First-principles data

With DFT (r2SCAN), we obtain for monoclinic ordered In₀.₆₂₅Al₀.₃₇₅N in Cm a volume of 13.5 Å³ per atom.
Calculations on monoclinic PtSiS₃ in C2/m with r²SCAN+rVV10 yield a volume of 20.9 Å³ per atom.
With EAM (force field), we obtain for tetragonal TiAg₂ in P4/nmm a volume of 17.5 Å³ per atom.
Calculations on rhombohedral Pb₂ZnSnSe₄ in R3̄m with DFT (r2SCAN) yield a volume of 26.0 Å³ per atom.
With DFT (r2SCAN), we obtain for orthorhombic LaIrNi in Imma a volume of 17.6 Å³ per atom.
Calculations on CaCu2P in I-4m2 with rev-vdW-DF2 yield a volume of 18.2 Å³ per atom.
Calculations on Ca3GeO5 in P-43m with DFT-PBEsol yield a volume of 14.2 Å³ per atom.
Calculations on triclinic Hf₂TiSe₃S₃ in P1 with vdW-DF2 yield a volume of 25.3 Å³ per atom.
With DFT-PBEsol, we obtain for rhombohedral NiMoO₃ in R3̄ (biaxial ε∥ = +1%, (0001) plane) a volume of 10.0 Å³ per atom.
With hybrid DFT (HSE06), we obtain for rhombohedral FeZn₅ in R32 (remark: not the ground state) a volume of 14.6 Å³ per atom.
With DFT-PBEsol, we obtain for triclinic ScZn₂SbS₃O₃ in P1 a volume of 15.4 Å³ per atom.
Calculations on tetragonal magnesium selenide in P4/nmm with DFT (LDA) yield a volume of 21.9 Å³ per atom.
Calculations on LaSI in R-3m with optB86b-vdW yield a volume of 34.8 Å³ per atom.
With SevenNet-l3i5 (machine-learned potential), we obtain for MgGa2Te3Se in P1 a volume of 31.8 Å³ per atom.
With hybrid DFT (HSE06), we obtain for orthorhombic ordered CsMg₀.₅Cd₀.₅As₀.₇₅P₀.₂₅ in Fmm2 a volume of 31.4 Å³ per atom.
With r²SCAN+D3(BJ), we obtain for trigonal ordered CrS₁.₅Se₀.₅ in P3m1 (6 GPa) a volume of 15.3 Å³ per atom.
With DFT (r2SCAN), we obtain for orthorhombic HfWSi in Pnma a volume of 16.4 Å³ per atom.
Calculations on tetragonal Y₂ZnIn in P4/mmm (under uniaxial strain of +2.4% in the [001] direction) with DFT-PBEsol yield a volume of 23.7 Å³ per atom.
Calculations on tetragonal tristrontium aluminate in I4/mmm (biaxial ε∥ = +1.6%, (001) plane) with DFT-PBEsol yield a volume of 13.1 Å³ per atom.
With rSCAN, we obtain for monoclinic MgGa₂GeN₄ in Pm a volume of 11.6 Å³ per atom.
With EAM (force field), we obtain for orthorhombic Ni₂Al in Cmc2₁ (remark: doubtful: it relaxed to a cell whose proportions differ from the given one's by over 8%) a volume of 12.8 Å³ per atom.
Calculations on tetragonal CaCo₂Si₂ in I4/mmm (biaxial ε∥ = +2.4%, (001) plane) with PET-MAD-S 1.6 (machine-learned potential) yield a volume of 15.1 Å³ per atom.
With BEEF-vdW, we obtain for α-magnesium sesquicarbide (biaxial ε∥ = -1.2%, (001) plane) a volume of 12.6 Å³ per atom.
With hybrid DFT (HSE06), we obtain for tetragonal Pd₂Ag₂Zn in I4/mmm a volume of 15.7 Å³ per atom.